Calculated properties

GGA-PBEsol gives V3Mo2 in R-3m (-3% uniaxial strain along [11-20]) a density of states within about 0.2 eV of the Fermi level of 0.798 states/eV per atom, an energy relative to the unstrained cell of 7.752 meV/atom and a uniaxial stress, positive in tension of -6.216 GPa.

GGA-PBEsol predicts that the Sc-Ir-Ag-Al compound Sc2IrAgAl4 in Amm2, orthorhombic (-1.5% equibiaxial strain in (010), other strain components zero) has a density of states within about 0.2 eV of the Fermi level of 0.456 states/eV per atom, an energy relative to the unstrained cell of 6.502 meV/atom and a mean in-plane stress, positive in tension of -4.024 GPa.

HSE12 predicts that the Sc-Rh-Co-Hg compound Sc4RhCo2Hg in R-3m, rhombohedral ((0001) biaxial strain, ε = +1.2%) has a density of states within about 0.2 eV of the Fermi level of 0.283 states/eV per atom, a spin polarisation near the Fermi level of 20.66 % and a largest spin moment on one atom of 1.879 μB.

r2SCAN+rVV10 gives Cl1 I1 Ni2 S2 in Pmm2, orthorhombic a density of states within about 0.2 eV of the Fermi level of 0.563 states/eV per atom.

optB88-vdW predicts that the Ta-Mn compound Ta5Mn in Cmmm, orthorhombic ((001) biaxial strain, ε = -1.5%) has a density of states within about 0.2 eV of the Fermi level of 0.988 states/eV per atom.

GGA-PBEsol gives ScIrCo2 in P4/mmm a density of states within about 0.2 eV of the Fermi level of 1.390 states/eV per atom, a mean Fermi velocity of 2.716 10⁵ m/s, a shear modulus (Hill average) of 93.01 GPa, a Young's modulus (Hill average) of 243.8 GPa, an elastic constant C11 of 289.4 GPa and an elastic constant C12 of 191.0 GPa.

LDA gives the Ti-Ta-Rh compound Ti2TaRh in Ama2, orthorhombic a density of states within about 0.2 eV of the Fermi level of 1.110 states/eV per atom.

r²SCAN predicts that VCo3 in Pm-3m has a density of states within about 0.2 eV of the Fermi level of 0.660 states/eV per atom and a mean Fermi velocity of 3.098 10⁵ m/s.

r²SCAN predicts that Ta5Al in C2/m has a density of states within about 0.2 eV of the Fermi level of 0.731 states/eV per atom.

AM05 gives scandium cadmium tantalum oxide (ScCd2TaO6) in P4/mmm, tetragonal a density of states within about 0.2 eV of the Fermi level of 0.178 states/eV per atom.

MS-PBEl predicts that lanthanum manganese titanium germanide (LaMnTiGe2) in I-4m2, tetragonal (remark: doubtful) has a density of states within about 0.2 eV of the Fermi level of 0.621 states/eV per atom, a spin polarisation near the Fermi level of -37.68 % and a largest spin moment on one atom of 3.059 μB.

HSE gives S3 Si1 Sr1 in Pm-3m, cubic a density of states within about 0.2 eV of the Fermi level of 0.271 states/eV per atom.

LDA gives Ir ((110) biaxial strain, ε = -1.5%) a density of states within about 0.2 eV of the Fermi level of 0.842 states/eV per atom, a mean Fermi velocity of 8.408 10⁵ m/s, an energy relative to the unstrained cell of 17.60 meV/atom and a mean in-plane stress, positive in tension of -13.76 GPa.

r²SCAN predicts that the Sc-V-Ir compound ScVIr6 in P4/mmm, tetragonal ([100], [001] shear strain component = +1.5%) has a density of states within about 0.2 eV of the Fermi level of 0.727 states/eV per atom, an energy relative to the unstrained cell of 2.397 meV/atom and a shear stress of 3.512 GPa.

r²SCAN gives lanthanum palladium arsenide (LaPd6As) in P4/mmm, tetragonal a density of states within about 0.2 eV of the Fermi level of 0.430 states/eV per atom, a shear modulus (Hill average) of 24.66 GPa, a Young's modulus (Hill average) of 69.70 GPa, an elastic constant C11 of 154.0 GPa, an elastic constant C12 of 111.6 GPa and an elastic constant C13 of 131.6 GPa.

MS1 predicts that NbPt2Al in Fm-3m has a density of states within about 0.2 eV of the Fermi level of 0.713 states/eV per atom and a mean Fermi velocity of 4.822 10⁵ m/s.

LDA gives titanium palladium nickel germanide (Ti2Pd3NiGe3) in Amm2, orthorhombic a density of states within about 0.2 eV of the Fermi level of 0.975 states/eV per atom.

GGA-PBEsol gives molybdenum chromium germanide (MoCr2Ge) in Ama2, orthorhombic a density of states within about 0.2 eV of the Fermi level of 0.709 states/eV per atom.

WC predicts that WRh3 in P63/mmc has a density of states within about 0.2 eV of the Fermi level of 0.751 states/eV per atom.

r²SCAN predicts that the Ni-Sn compound Ni4Sn in R-3m, rhombohedral (lattice parameters set to Cu4Sn values) has a density of states within about 0.2 eV of the Fermi level of 1.253 states/eV per atom, a spin polarisation near the Fermi level of -67.86 % and a largest spin moment on one atom of 0.909 μB.

HSE predicts that Nb2Se3 in P21/m (+1.2% biaxial strain in the (100) plane) has a density of states within about 0.2 eV of the Fermi level of 0.284 states/eV per atom, an energy relative to the unstrained cell of 3.298 meV/atom and a mean in-plane stress, positive in tension of 2.077 GPa.

HSE gives the La-Au-Al compound LaAuAl in P-6m2, hexagonal a density of states within about 0.2 eV of the Fermi level of 0.678 states/eV per atom and a mean Fermi velocity of 3.903 10⁵ m/s.

GGA-PBEsol predicts that the Sr-Ca-Cu compound SrCa3Cu4 in P3m1, trigonal (under uniaxial strain of -2% in the [1-100] direction) has a density of states within about 0.2 eV of the Fermi level of 0.552 states/eV per atom, an energy relative to the unstrained cell of 1.988 meV/atom and a uniaxial stress, positive in tension of -1.125 GPa.

GGA-PBEsol predicts that the Nb-Mo-Al compound NbMoAl6 in P4/mmm, tetragonal (-4.5% [001] uniaxial strain, lateral dimensions fixed) has a density of states within about 0.2 eV of the Fermi level of 0.486 states/eV per atom, an energy relative to the unstrained cell of 28.55 meV/atom and a uniaxial stress, positive in tension of -13.82 GPa.